Computed values

| Compound | Space group | System | Functional | Result |
|---|---|---|---|---|
| Tl12NFBr8 | P4/m | +1.5% shear strain between [001] and [100] | DFT (PBE) | average nearest-neighbor distance 2.939 angstrom; d_min(Br–first shell) 3.253 angstrom; longest Br–neighbour distance in the first coordination sphere 3.513 angstrom |
| α-LiFeO2-type LiInO₂ | - | +2.4% biaxial (001) strain at constant perpendicular cell length | DFT (PBE) | average nearest-neighbor distance 2.207 angstrom; d_min(Li–first shell) 2.248 angstrom; longest Li–neighbour distance in the first coordination sphere 2.248 angstrom |
| FeCoB₂ | Pmn2₁ | +3% strain along the [010] axis, no transverse cell relaxation | DFT (PBEsol) | average nearest-neighbor distance 1.959 angstrom; d_min(Fe–first shell) 2.123 angstrom; longest Fe–neighbour distance in the first coordination sphere 2.160 angstrom |
| AgCu₂Al₃O₆ | C2/m | -1.5% biaxial (001) strain at constant perpendicular cell length | DFT (PBEsol) | average nearest-neighbor distance 1.870 angstrom; d_min(Al–first shell) 1.855 angstrom; longest Al–neighbour distance in the first coordination sphere 1.938 angstrom |
| TaWTe4 | - | sheet | DFT (PBEsol) | average nearest-neighbor distance 2.731 angstrom; height difference Δz between the highest and lowest atoms 3.823 angstrom; unit-cell parameter a 3.542 angstrom; b-axis length 6.141 angstrom; average distance from the Te site to its 3 nearest neighbors 2.753 angstrom |
| Al₂BiSe₄ | P4/nnc | cell parameters taken from Ga₂BiSe₄ | DFT (r2SCAN) | average nearest-neighbor distance 2.487 angstrom; average distance from the Al site to its 4 nearest neighbors 2.408 angstrom |
| SnSe | - | two-dimensional crystal, cell parameters taken from GeSe | DFT (PBEsol) | average nearest-neighbor distance 2.721 angstrom; height difference Δz between the highest and lowest atoms 3.402 angstrom; average distance from the Sn site to its 5 nearest neighbors 2.870 angstrom |
| ordered H₂Mg₀.₅Zn₀.₅O₂ | C2/m | cell parameters taken from H₄MgCdO₄ | PBE+D3(BJ) | average nearest-neighbor distance 1.213 angstrom; average distance from the Zn site to its 6 nearest neighbors 2.202 angstrom |
| TiO2(B) | C2/m | +3.6% uniaxial strain along [001], other dimensions held | DFT (PBE) | average nearest-neighbor distance 1.871 angstrom; d_min(Ti–first shell) 1.788 angstrom; longest Ti–neighbour distance in the first coordination sphere 2.260 angstrom |
| HfTaZr₂Si₄ | Pmmm | cell parameters taken from HfTaTi₂Si₄ | DFT (PBE) | average nearest-neighbor distance 2.631 angstrom; average distance from the Zr site to its 12 nearest neighbors 2.833 angstrom |
| PdSe | P4₂/m | +3% biaxial (001) strain at constant perpendicular cell length | DFT (PBE) | average nearest-neighbor distance 2.507 angstrom; d_min(Pd–first shell) 2.487 angstrom; longest Pd–neighbour distance in the first coordination sphere 2.553 angstrom |
| TaCrP8 | C2 | +2% biaxial strain in the (001) plane, other dimensions held | DFT (PBEsol) | average nearest-neighbor distance 2.266 angstrom; d_min(P–first shell) 2.222 angstrom; longest P–neighbour distance in the first coordination sphere 2.506 angstrom |
| BeBrCl | Ima2 | +2% strain along the [001] axis, no transverse cell relaxation | r2SCAN+D3(BJ) | average nearest-neighbor distance 2.081 angstrom; d_min(Cl–first shell) 2.026 angstrom; longest Cl–neighbour distance in the first coordination sphere 2.026 angstrom |
| GeSi₂N₄ | Pm | shear strain of +2.25% between the [001] and [010] directions | DFT (PBEsol) | average nearest-neighbor distance 1.749 angstrom; d_min(Si–first shell) 1.724 angstrom; longest Si–neighbour distance in the first coordination sphere 1.766 angstrom |
| Sr₂TiSnO₆ | Fm-3m | cell parameters taken from Sr₂ZrSnO₆ | DFT (PBEsol) | average nearest-neighbor distance 2.186 angstrom; average distance from the Ti site to its 6 nearest neighbors 1.996 angstrom |
| CdPtAs₂ | R3m | cell parameters taken from MgPtAs₂ | DFT (PBE) | average nearest-neighbor distance 2.453 angstrom; average distance from the Cd site to its 4 nearest neighbors 2.638 angstrom |